First-principles data

crystal & symmetry & lab value & theory & remark & enthalpy of formation [eV per atom] \\
\hline
ZrCu2Ge & P63/mmc & - & WC & doubtful: it includes the strain energy of another functional's geometry & -0.37 \\
Sc$_{2}$Se$_{2}$Te & Immm & - & rSCAN & doubtful: it includes the strain energy of another functional's geometry & -1.77 \\
Pt$_{6}$MoAl & P4/mmm & - & r2SCAN & - & -0.46 \\
WFe5 & P-62m & - & RPA@PBEsol & doubtful: it includes the strain energy of another functional's geometry & 0.19 \\
cesium aluminum molybdate & P$\bar{3}$m1 & - & mBEEF & - & -2.57 \\
MgZn3Hg2S5Se & Cm & - & PBEsol & - & -0.68 \\
Al3Rh2 & P-3m1 & - & optB88-vdW & - & -0.86 \\
Ba2AgCuAs2 & P-6m2 & - & MS1 & - & -0.82 \\
V2HfWS8 & Pmm2 & - & rVV10 & - & -1.03 \\
RuTa$_{2}$N & P$\bar{6}$m2 & - & r2SCAN & - & -0.54 \\
AuBaO$_{2}$ & P6$_{3}$/mmc & - & LDA & doubtful: it includes the strain energy of another functional's geometry & -1.60 \\
MoSc$_{2}$O$_{6}$ & I$\bar{4}$2m & - & TM & - & -2.85 \\
Al$_{2}$Ga$_{2}$P$_{3}$As & P3m1 & - & r2SCAN+SOC & - & -0.60 \\
NbCu3 & I4/mmm & - & LAK & doubtful: it includes the strain energy of another functional's geometry & 0.14 \\
Sn$_{4}$Cs$_{4}$Br$_{5}$Cl$_{7}$ & Pm & - & PBEsol & - & -1.43 \\
NiPtO3 & R-3 & - & LAK & doubtful: it includes the strain energy of another functional's geometry & -1.04 \\
Rh$_{3}$MgB & Amm2 & - & PBEsol & - & -0.36 \\
Al$_{4}$InCuO$_{8}$ & F$\bar{4}$3m & - & HSE06 & doubtful: it includes the strain energy of another functional's geometry & -2.57 \\
TaMoCo6 & P-6m2 & - & HSE06 & doubtful: it includes the strain energy of another functional's geometry & 0.44 \\
ordered Ta$_{0.5}$Nb$_{0.5}$Ru & Imma & - & SCAN & doubtful: it includes the strain energy of another functional's geometry & -0.31 \\
Au$_{6}$PdZn & I4/mmm & - & LDA & doubtful: it includes the strain energy of another functional's geometry & -0.11 \\
NiTiLaAs$_{2}$ & I$\bar{4}$m2 & - & r2SCAN-L & - & -0.99 \\
In$_{2}$Al$_{3}$ZnCa$_{3}$ & P$\bar{6}$2m & - & TM & doubtful: it includes the strain energy of another functional's geometry & -0.27 \\
Sr4La2AlInO2 & I4/mmm & - & MACE-MPA-0 (machine-learned potential) & - & -1.31 \\
gamma2′-CdAu & - & CdAu (phase not stated): formation enthalpy -9.28 kcal/mol (298.15 K) & RPA@r2SCAN & doubtful: it includes the strain energy of another functional's geometry & -0.22 \\
InMo$_{4}$GeC$_{2}$ & P$\bar{6}$m2 & - & HSE06 & doubtful: it includes the strain energy of another functional's geometry & -0.06 \\
Mg$_{6}$NPSb$_{2}$ & Fm$\bar{3}$m & - & GAM & - & -0.08 \\
IrMn$_{3}$Sc$_{2}$ & R$\bar{3}$m & - & r2SCAN & doubtful: it relaxed to a cell whose proportions differ from the given one's by over 8% & -0.39 \\
ZnCuNb & P$\bar{6}$m2 & - & vdW-DF3-opt1 & - & 0.00 \\
nickel germanide & P4/nmm & - & SevenNet-l3i5 (machine-learned potential) & - & -0.20 \\
RuTiSi$_{2}$ & Pmn2$_{1}$ & - & HSE06 & doubtful: it includes the strain energy of another functional's geometry & -0.69 \\
MoNbSi$_{4}$ & C2/m & - & r2SCAN+D3(BJ) & - & -0.50 \\